{"compound": "MoTlOCl4", "space_group": "C2", "system": "+0.75% biaxial strain parallel to (100)", "method": "r2SCAN+rVV10", "magnetic moment [μB/atom]": 0.14}
{"compound": "AgMnInS3", "space_group": "P1", "system": "+2% (001) biaxial strain, out-of-plane dimension fixed", "method": "DFT-PBEsol", "magnetic moment [μB/atom]": 0.00}
{"compound": "CaMn3O6", "space_group": "R3", "method": "TPSS", "magnetic moment [μB/atom]": 0.10}
{"compound": "Al2CrN3", "space_group": "C2/m", "system": "on the lattice of Sc2CrN3", "method": "DFT (r2SCAN)", "magnetic moment [μB/atom]": 0.00}